DFT results

(110)-oriented silicon in which every top surface atom carries one H atom, etch step (*Si)SiH3 + *Si-H → *Si-*Si + SiH4(g) (SiH4 leaving, with a neighbour's H; once the site has reacted with 2 H2), lateral cell size: 1.25 nm²; r2SCAN+rVV10 (remark: may include the relief of strain in an etched pit); outward surface dipole change per cell from before to after the step, with any gas-phase product removed 0.02 e Å
amorphous Ga-Zn mixed oxide with a molar Ga-to-Zn ratio of 1:2, O atom (bonded to 1 Ga and 3 Zn; 3.32 Å from the defect) at interstitial H (charge -1; as H on metal; nearest metals Ga at 1.6 Å, Ga at 2.4 Å, Zn at 3.0 Å, Zn at 3.2 Å and Zn at 3.3 Å); r²SCAN (remark: not checked against measurements; a learned potential made the glass; usually not the lowest form at this charge; includes a lasting rearrangement of the glass; without the cell's charged background, about 0.2 eV higher per unit of positive charge; with the core hole its sign may differ); initial-state contribution to the O 1s binding energy shift from the average over O atoms in the defect-free film 0.70 eV; initial-state oxygen 1s core-electron binding energy minus that of the same atom without the defect -0.19 eV
gallium(III) nitride, H–O complex (H$_{i}$–O$_{N}$), μ$_{tot}$(q = +1) = 1 μB, μ$_{tot}$(q = 0) = 0 μB, q = 0 in a metastable atomic configuration; r²SCAN (remark: one charge is never the lowest (negative U); the pair isn't bound at some charges; one charge would lose its carrier to a band; this method missed its lab check); donor level (+1/0) above E$_{v}$ 2.43 eV; donor level (+1/0) below E$_{c}$ -0.07 eV
the reaction CHCHCHCHCCHCH* → CHCHCHCHC* + C2H2* on Al/Cu-terminated η2-CuAl(001) (axes b < c < a); RPBE//rev-vdW-DF2 (remark: not checked against measurements); reaction energy relative to isolated adsorbed species, without coadsorbate interactions 0.11 eV
monoclinic HfO$_{2}$($\bar{1}$11) bearing 2.3 terminal OH and 2.3 bridging OH per nm² (hydroxylated), reaction O-H* + O-WF5* → (O)2WF4* + HF (later ligand exchange; following O-H* + WF6 → O-WF5* + HF; the grafted W is bonded to two O of the surface), computational cell spanning 1.31 nm^2; RPBE//r2SCAN+rVV10 (remark: not checked against measurements); reaction energy ΔE with the products at infinite separation 1.35 eV; ΔE$_{r}$ to the adsorbed state, before desorption 1.06 eV; gaseous product desorption energy 0.29 eV
zinc-blende GaAs (F-43m), Cu on Ga's site next to Si on As's site, in its lowest form at each charge; HSE06; hydrostatic strain-induced shift in formation energy for charge state q = -1 at ΔV/V = -1.5%, with E$_{F}$ at the valence band maximum -46 meV; hydrostatic strain-induced shift in formation energy for charge state q = -1 at ΔV/V = +1.5%, with E$_{F}$ at the valence band maximum 41 meV; ΔE$_{f}$ at -2% biaxial strain in the (001) plane, lowest-energy defect orientation, q = -1, E$_{F}$ = E$_{VBM}$ -226 meV; ΔE$_{f}$ at +2% biaxial strain in the (001) plane, lowest-energy defect orientation, q = -1, E$_{F}$ = E$_{VBM}$ -134 meV; formation energy at -1% strain under [110] uniaxial stress relative to the unstrained crystal, charge state -1, energetically most favourable orientation, Fermi level at the valence band maximum -137 meV; formation energy at +1% strain under [110] uniaxial stress relative to the unstrained crystal, charge state -1, energetically most favourable orientation, Fermi level at the valence band maximum -62 meV
amorphous InGaZnO$_{4}$, Ga atom (bonded to 4 O; 3.96 Å from the defect) at an O vacancy holding one H (charge -1; as H on metal; the missing O was bonded to 2 In, 1 Ga and 1 Zn; nearest metals In at 1.8 Å, Zn at 1.9 Å, Ga at 2.3 Å, In at 2.6 Å and Zn at 3.0 Å); r²SCAN (remark: such values missed their lab check; a learned potential made the glass; it may ionize in a larger cell; metals trap two of the electrons, and in HSE06 such forms are almost never as stable as charge +1); nuclear quadrupole coupling constant C_Q of ⁷¹Ga 26.3 MHz; quadrupolar asymmetry parameter η$_{Q}$ 0.86
amorphous In-Ga mixed oxide with a molar In-to-Ga ratio of 1:5, In atom (with a share of the trapped electrons; neighbours O at 2.12, 2.13, 2.13 and 2.51 Å; nearest metal Ga at 2.53 Å; 3.01 Å from the defect) at interstitial H (charge -1; as a hydroxyl; nearest metals Ga at 2.2 Å, Ga at 2.4 Å, In at 2.7 Å, In at 3.0 Å and Ga at 3.2 Å); LAK ΔSCF on r2SCAN geometries (remark: not checked against measurements; a learned potential made the glass; metals trap two of the electrons, and in HSE06 such forms are almost never as stable as charge +1; includes a lasting rearrangement of the glass; without the cell's charged background, about 0.2 eV higher per unit of positive charge); In 3d BE shift vs. mean In BE of the defect-free film -0.08 eV
freestanding Hf$_{0.5}$Zr$_{0.5}$O$_{2}$ membrane with (211) faces and 5 cation layers, derived from the antipolar orthorhombic Pbca polymorph, alternating Hf/Zr planes, 2 F substituting for each of 4 O per 90 Å² per side, indexed to a 10.0 × 5.2 × 5.1 Å cell; r2SCAN+rVV10 (remark: not checked against measurements); mean bond length of F bound to 1 cation (at the face with the higher vacuum level) 1.91 Å; mean Bader charge of F bound to 1 cation (at the face with the higher vacuum level) -0.69 e; average bond length d$_{avg}$ of F coordinated to 2 metal atoms at the surface with higher E$_{vac}$ 2.15 angstrom; mean atoms-in-molecules (AIM) charge per F atom bonded to 2 cations at the face whose vacuum level lies higher -0.76 e; average bond length d$_{avg}$ of F coordinated to 3 metal atoms at the surface with higher E$_{vac}$ 2.29 angstrom; mean atoms-in-molecules (AIM) charge per F atom bonded to 3 cations at the face whose vacuum level lies higher -0.80 e
bilayer of MoSiGeN4 (N-Ge-N-Mo-N-Si-N from the bottom) on MoSiGeN4 (N-Si-N-Mo-N-Ge-N from the bottom) in AbBcBbA CbBaBbC stacking, stacking sequence read from the bottom up, capital letters denote anions; LDA (remark: not checked against measurements); valence band maximum with respect to the top-surface vacuum level -5.284 eV; E$_{CBM}$ w.r.t. the vacuum above the top surface -4.037 eV
c-boron nitride, vacancy–S complex (V$_{B}$–S$_{N}$), charge -2, atom: B with 3 N at 1.55 to 1.56 Å and 1 S at 1.79 Å, 1.8 Å from the defect; r2SCAN ΔSCF (remark: such values missed their lab check, which had only other elements); B 1s core-level shift relative to the perfect crystal -1.84 eV; initial-state B 1s binding-energy shift with respect to the pristine crystal -1.54 eV; core-hole screening component of the boron 1s XPS chemical shift vs. the defect-free crystal -0.30 eV
carbon (Fd$\bar{3}$m), vacancy–N complex (V$_{C}$–N$_{C}$), M$_{tot}$ = 1 μ_B at q = 0, M$_{tot}$ = 2 μ_B at q = -1; HISS (remark: may be a broken-symmetry spin state); mass-weighted lattice relaxation ΔQ between the 0 and -1 charge states 0.38 amu^½ Å; maximum displacement of any atom between the q = 0 and q = -1 geometries 0.06 angstrom